Computed values

compound; case; method; remark; r‡(Hf–Cl) for the reacting atoms [Å]; r‡(Cl–W) for the reacting atoms [Å]
clean (110) surface of tungsten; "reaction HfCp2Cl2 → Hf(C5H5)2Cl* + Cl* (HfCp2Cl2 = dichlorobis(cyclopentadienyl)hafnium) at a full inhibitor layer of acetylacetone (enol) (bound by Hacac → C5H7O2* + ½ H2; 2.7 per nm²), simulation cell cross-section 1.48 nm²"; r2SCAN+rVV10; "other bonds change too; the inhibitors move aside, over an unknown barrier"; 3.44; 4.02